{"formula": "orthorhombic O2Se", "sg": "Pmc2_1, no. 26", "case": "-2% biaxial strain in the (010) plane", "xc": "HSE06+BSE", "binding energy of the lowest direct exciton [eV]": 1.239, "energy of the lowest bright exciton [eV]": 4.287, "onset of strong absorption (10 per μm) [eV]": 4.114, "reflectance at 589 nm [%]": 13.39, "refractive index at 589 nm": 2.154, "measured": "unstrained O2Se (P42/mbc): refractive index 1.76 (at 589 nm)"}
{"formula": "cubic Br6Cs2Po", "sg": "Fm-3m, no. 225", "xc": "HSE06", "calculated smallest direct gap [eV]": 3.346}